Calculated properties

compound; space group; functional; remark; result
CaO6Zn5; C222; BEEF-vdW; doubtful: it includes the strain energy of another functional's geometry; E_form -1.7 eV per atom
GePb2Te3; P-3m1; CAM-B3LYP; -; calculated E_gap 3.3 eV
Cs2NaLiSe2; P-4m2; optB88-vdW; -; calculated E_gap 2.2 eV
BCu3Mg; Amm2; MACE-MPA-0 (machine-learned potential); -; mean atomic volume 13 Å³ per atom